Calculated properties

| Formula | System | Method | Remark | Substitution energy per O replaced with 2 F, relative to the clean slab, with HF as reactant and H2O as by-product (negative if exothermic) [eV] |
|---|---|---|---|---|
| freestanding (110)-oriented tetragonal ZrO2 (P42/nmc) thin film with a thickness of 6 cation layers | indices w.r.t. 3.6×3.6×5.2 Å cell, O swapped for 2 F on both sides, 2× per side per 26 Å² | r2SCAN on r2SCAN+rVV10 geometries | not checked against measurements; the bare film is only metastable; it may have no barrier to the lower form; only metastable | -2.761 |